Calculated properties

When C(O)-W(Hf) in monoclinic hafnium oxide (charge -2, spin 1, on the O site with 4 Hf at a mean 2.20 Å, about C1 symmetry) is calculated with DFT-HSE06, the total carbon spin population is 0.08 electrons, the total hafnium spin population is 0.16 electrons, the total oxygen spin population is 0.36 electrons and the total tungsten spin population is 1.40 electrons.
We ran r2SCAN on HSE06 geometries on a Tc(Si) center in 4H-silicon carbide (4H polytype, charge +1, spin 1, on the quasi-cubic site of Si, about C3v symmetry) and found that its total carbon spin population is 0.22 electrons, its total silicon spin population is 0.28 electrons and its total technetium spin population is 1.50 electrons.
When Ge on C's site next to O on C's site in C (space group Fd-3m) (charge -1, spin 1/2, about C1 symmetry) is calculated with r2SCAN on HSE06 geometries, the total carbon spin population is 0.91 electrons, the total germanium spin population is 0.00 electrons and the total oxygen spin population is 0.09 electrons.